Simulation summary

Task: estimate the LAK ΔSCF on r²SCAN geometries result for an O atom (of a hydroxyl; neighbours Ga at 1.87 Å (which has 4 O), In at 2.21 Å (6 O); H at 0.991 Å; 0.99 Å from the defect) at interstitial H (charge +1; as a hydroxyl; nearest metals Ga at 2.4 Å, Ga at 2.5 Å, In at 2.5 Å, In at 2.6 Å and Zn at 3.3 Å) in amorphous InGaZnO4 (remark: a learned potential made the glass; without the cell's charged background, about 0.2 eV higher per unit of positive charge).
Answer: ΔEB(O 1s) with respect to the pristine-film O average 1.59 eV